Calculated properties

Formula; System; Method; Remark; Result
CH3CH(CH3)NCHCH3* → CH3CH(CH3)NCCH3* + H* on the Si-terminated CoSi2(111) surface; -; RPBE//rev-vdW-DF2; "the barrier may be too low, as DFT didn't follow the whole path; the reactant is unbound in this method, so this means little"; transition-state energy relative to the adsorbed reactant 0.38 eV
MoO2I(a) → MoOI(a) + O(a) on the Mo(110) surface with a preadsorbed oxygen density of 6.2 atoms/nm²; 1.12 nm² cell; rev-vdW-DF2; "this method missed its lab check on clean surfaces' barriers; the layer rearranges into a higher form than its reference, and a lower one may exist"; "transition-state energy relative to the adsorbed reactant 0.33 eV; E_a of the reverse step, with the products adsorbed apart as the reference 1.00 eV"